Computed values

Formula  Symmetry  System  Method  Strong optical absorption onset E_onset at 10 μm⁻¹ [eV]  Reflectivity at 589 nm [%]  Real refractive index (589 nm)  k (589 nm)  Real refractive index (193 nm)  k (193 nm)  expt.
O  P4_2/mnm  at p = 4 GPa  r2SCAN+D4  6.457  3.767  1.482  0.000  1.962  0.138  O2 (solid) at ambient pressure: refractive index 1.25 (4 K)
PbZrHf2O8  P-42m  -  HSE06 hybrid DFT  4.166  14.96  2.261  0.000  2.588  0.268  -
coesite (SiO2)  C2/c  (100) biaxial strain, ε_∥ = +2%, ε_⊥ = 0  HSE06 hybrid DFT  9.215  4.494  1.538  0.000  1.641  0.000  unstrained SiO2 (coesite, C2/c): refractive index 1.595 (at 589 nm, mean index, natural mineral)
SbTeBr  P3m1  using the SbSeBr cell parameters  HSE06+D3  1.953  38.69  4.145  0.757  0.906  2.156  -